Relaxed structures from a DFT study of Pb on Al's site in YAl3N4 (Cm)

They can include metastable forms and reference structures, such as a clean host or a free molecule. Learned potentials proposed many of the starting structures, and made any amorphous part.

A periodic cell (Al26N36PbY9, net moment 1 μB), relaxed in DD-RSH-CAM with forces of up to 0.13 eV/Å left:
72
Lattice="0 -9.8123 0 9.1326 0 5.0285 -8.6343 -4.9061 5.0669" pbc="T T T"
Y 0.029 -9.812 0.036
N 0.15 -4.908 1.317
N 0.149 -8.152 1.354
N 0.148 -1.661 1.353
Al 1.893 -8.124 2.045
Al 1.891 -1.685 2.045
Al 1.856 -4.905 2.057
Al -1.424 -8.131 2.344
Al -1.423 -1.685 2.345
Al -1.324 -4.908 2.442
N -1.546 -9.814 3.164
N 4.723 -8.186 3.403
N -1.222 -6.555 3.419
N 4.705 -4.908 3.449
N -1.222 -3.26 3.419
N 4.723 -1.629 3.403
N 1.457 -7.97 3.888
N 1.262 -4.902 3.924
N 1.451 -1.83 3.889
N -4.655 -9.811 3.973
N 7.174 -6.562 4.001
N -4.591 -6.53 3.983
N -4.59 -3.281 3.982
N 7.175 -3.25 4.001
Al 6.313 -8.186 4.445
Al 0.405 -6.503 4.431
Al 0.404 -3.304 4.431
Al 6.313 -1.626 4.445
Al -5.493 -11.469 4.502
Al -5.494 -8.155 4.502
Al -5.502 -4.906 4.483
Al 6.304 -4.906 4.49
Pb 0.346 -9.806 4.553
Y -2.742 -9.814 5.033
Y 3.17 -4.908 5.022
Y 3.309 -8.168 5.083
Y -2.667 -6.546 5.07
Y -2.668 -3.268 5.069
Y 3.307 -1.65 5.081
N -2.543 -11.426 6.398
N 3.338 -9.816 6.414
N -2.544 -8.201 6.399
N 5.947 -8.14 6.437
N 3.349 -6.509 6.395
N -2.546 -4.907 6.399
N 3.347 -3.309 6.394
N 5.947 -1.673 6.436
N -5.778 -11.429 6.505
N -5.78 -8.194 6.504
N 0.105 -6.551 6.53
N -5.819 -4.905 6.514
N 6.03 -4.906 6.516
N 0.104 -3.261 6.53
N 0.109 -9.813 7.028
Al 5.087 -9.813 7.148
Al 5.045 -6.509 7.133
Al 5.045 -3.304 7.132
Al -0.89 -11.458 7.237
Al -0.89 -8.167 7.236
Al -0.85 -4.906 7.157
Al -4.023 -11.444 7.514
Al -4.024 -8.184 7.514
Al 1.89 -6.536 7.517
Al -4.039 -4.907 7.494
Al 1.89 -3.281 7.517
Al 1.96 -9.815 7.635
N 2.055 -11.494 8.537
N 2.053 -8.136 8.536
N 2.005 -4.908 8.511
N -1.402 -4.906 9.031
Y 0.504 -11.448 10.07
Y 0.505 -8.178 10.072

A periodic cell (Al26N36PbY9, charge -1), relaxed in DD-RSH-CAM:
72
Lattice="0 -9.8123 0 9.1326 0 5.0285 -8.6343 -4.9061 5.0669" pbc="T T T"
Y 0.012 -9.812 0.09
N 0.143 -4.907 1.308
N 0.142 -8.148 1.408
N 0.139 -1.666 1.402
Al 1.901 -8.117 2.095
Al 1.849 -4.903 2.053
Al 1.895 -1.687 2.094
Al -1.508 -8.116 2.29
Al -1.507 -1.699 2.288
Al -1.321 -4.906 2.451
N -1.986 -9.813 2.856
N 4.727 -8.18 3.368
N -1.227 -6.567 3.421
N -1.228 -3.244 3.421
N 4.725 -1.633 3.371
N 4.713 -4.907 3.456
N 1.544 -7.946 3.946
N 1.227 -4.898 3.909
N 1.523 -1.837 3.946
N -4.667 -9.812 4.038
N 7.193 -6.551 3.981
N -4.585 -6.522 3.992
N -4.585 -3.29 3.988
N 7.192 -3.262 3.98
Al 6.312 -8.161 4.409
Al 0.417 -6.522 4.43
Al 0.414 -3.279 4.433
Al 6.31 -1.654 4.411
Al -5.484 -11.465 4.519
Al -5.484 -8.161 4.519
Al -5.51 -4.906 4.501
Al 6.314 -4.907 4.491
Pb 0.338 -9.794 4.561
Y -2.684 -9.814 4.968
Y 3.138 -4.914 4.991
Y -2.664 -13.076 5.077
Y 3.399 -8.168 5.145
Y -2.661 -6.555 5.079
Y 3.388 -1.654 5.138
N 5.891 -8.026 6.331
N 5.89 -1.79 6.332
N -2.527 -11.403 6.384
N -2.529 -8.227 6.386
N 3.323 -6.47 6.412
N -2.54 -4.909 6.398
N 3.32 -3.352 6.405
N -5.786 -11.429 6.52
N 3.425 -9.82 6.48
N -5.789 -8.192 6.521
N 0.1 -6.551 6.538
N -5.831 -4.905 6.524
N 6.038 -4.907 6.523
N 0.098 -3.263 6.537
N 0.181 -9.816 7.036
Al 5.027 -6.475 7.125
Al 5.025 -3.339 7.121
Al -0.858 -11.42 7.227
Al 5.261 -9.816 7.196
Al -0.859 -8.209 7.227
Al -0.848 -4.908 7.167
Al -4.015 -11.43 7.5
Al -4.017 -8.196 7.501
Al 1.877 -6.527 7.532
Al -4.047 -4.907 7.483
Al 1.877 -3.292 7.531
Al 1.994 -9.817 7.654
N 2.068 -11.514 8.556
N 2.068 -8.119 8.555
N 1.981 -4.909 8.551
N -1.401 -4.907 9.04
Y 0.512 -11.457 10.074
Y 0.512 -8.169 10.073

A periodic cell (Al26N36PbY9, charge -2, net moment 1 μB), relaxed in DD-RSH-CAM with forces of up to 0.11 eV/Å left:
72
Lattice="0 -9.8123 0 9.1326 0 5.0285 -8.6343 -4.9061 5.0669" pbc="T T T"
Y -0.002 -9.821 0.075
N 0.135 -8.126 1.347
N 0.125 -4.917 1.28
N 0.133 -1.706 1.339
Al 1.833 -4.912 2.031
Al 1.884 -8.091 2.053
Al 1.877 -1.73 2.053
Al -1.485 -8.122 2.277
Al -1.486 -1.71 2.274
Al -1.347 -4.914 2.42
N -1.934 -9.822 2.83
N 4.69 -8.194 3.383
N -1.258 -6.564 3.403
N -1.261 -3.263 3.404
N 4.686 -1.635 3.386
N 4.681 -4.916 3.455
N 1.549 -7.821 3.855
N 1.191 -4.904 3.884
N 1.52 -1.971 3.857
N 7.132 -6.575 4.004
N -4.58 -6.524 3.984
N -4.582 -3.305 3.979
N 7.129 -3.256 4.002
N 7.204 -0.01 3.984
N -4.585 -9.82 4.082
Al 6.269 -8.177 4.439
Al 0.389 -6.513 4.375
Al 0.385 -3.302 4.38
Al 6.267 -1.655 4.44
Al -5.449 -11.459 4.52
Al -5.45 -8.183 4.522
Al -5.511 -4.915 4.496
Al 6.274 -4.916 4.5
Pb 0.545 -9.798 4.706
Y -2.565 -9.822 4.96
Y 3.094 -4.925 4.971
Y -2.674 -13.082 5.077
Y 3.306 -11.434 5.133
Y 3.319 -8.214 5.138
Y -2.67 -6.565 5.078
N -2.546 -11.413 6.391
N -2.549 -8.233 6.394
N 5.905 -8.033 6.35
N 3.312 -6.488 6.389
N -2.562 -4.917 6.402
N 3.308 -3.351 6.38
N 5.904 -1.8 6.351
N -5.78 -11.426 6.489
N -5.784 -8.211 6.493
N -5.846 -4.913 6.504
N 6.013 -4.916 6.512
N 3.511 -9.828 6.551
N 0.081 -6.564 6.566
N 0.079 -3.266 6.565
Al 5.016 -6.497 7.109
Al 5.013 -3.335 7.105
Al 5.296 -9.824 7.217
Al -0.87 -4.916 7.182
Al -0.899 -11.431 7.265
N 0.139 -9.825 7.265
Al -0.901 -8.216 7.264
Al -4.04 -11.438 7.501
Al -4.043 -8.205 7.503
Al 1.885 -6.538 7.53
Al -4.077 -4.916 7.486
Al 1.885 -3.297 7.529
Al 2.019 -9.824 7.664
N 1.982 -4.916 8.542
N 2.109 -11.526 8.555
N 2.109 -8.122 8.556
Y 0.492 -11.444 10.008
Y 0.49 -8.202 10.006

A periodic cell (Al26N36PbY9, charge -3), relaxed in DD-RSH-CAM with forces of up to 0.12 eV/Å left:
72
Lattice="0 -9.8123 0 9.1326 0 5.0285 -8.6343 -4.9061 5.0669" pbc="T T T"
Y -0.012 -9.821 0.072
N 0.136 -8.102 1.305
N 0.115 -4.917 1.252
N 0.133 -1.732 1.297
Al 1.872 -8.078 2.038
Al 1.822 -4.912 2.012
Al 1.864 -1.746 2.037
Al -1.467 -8.118 2.264
Al -1.467 -1.719 2.262
Al -1.355 -4.915 2.397
N -1.907 -9.824 2.796
N 4.67 -8.199 3.394
N -1.267 -6.558 3.388
N -1.27 -3.273 3.391
N 4.665 -1.632 3.399
N 4.665 -4.917 3.454
N 1.545 -7.791 3.818
N 1.516 -2.005 3.818
N 1.166 -4.905 3.868
N 7.184 -9.821 3.993
N 7.092 -6.586 4.02
N -4.573 -6.518 3.982
N -4.575 -3.309 3.976
N 7.087 -3.244 4.017
N -4.527 -9.82 4.115
Al 0.381 -6.522 4.337
Al 0.378 -3.294 4.344
Al -5.425 -11.442 4.513
Al -5.425 -8.199 4.518
Al 6.247 -8.179 4.461
Al -5.51 -4.914 4.496
Al 6.255 -4.915 4.504
Al 6.244 -1.651 4.463
Pb 0.659 -9.799 4.851
Y -2.475 -9.822 4.955
Y 3.067 -4.924 4.962
Y -2.668 -13.076 5.078
Y 3.265 -11.393 5.147
Y -2.663 -6.57 5.078
Y 3.28 -8.251 5.153
N -2.559 -11.412 6.4
N -2.564 -8.231 6.401
N 5.924 -8.015 6.362
N 3.309 -6.487 6.381
N -2.575 -4.917 6.404
N 3.306 -3.35 6.37
N 5.926 -1.818 6.362
N -5.779 -11.422 6.475
N -5.78 -8.216 6.48
N -5.851 -4.913 6.494
N 6.003 -4.916 6.509
N 0.071 -13.073 6.597
N 3.62 -9.826 6.594
N 0.072 -6.566 6.6
Al 5.015 -6.499 7.102
Al 5.012 -3.332 7.097
Al 5.347 -9.824 7.233
Al -0.884 -4.915 7.196
Al -0.927 -11.421 7.292
Al -0.93 -8.222 7.289
Al -4.058 -11.441 7.501
N 0.098 -9.822 7.46
Al -4.059 -8.205 7.504
Al 1.891 -6.54 7.533
Al -4.094 -4.917 7.495
Al 1.892 -3.296 7.529
Al 2.036 -9.823 7.615
N 2.143 -11.52 8.533
N 2.144 -8.128 8.538
N 1.983 -4.916 8.544
Y 0.489 -11.425 9.946
Y 0.484 -8.222 9.943
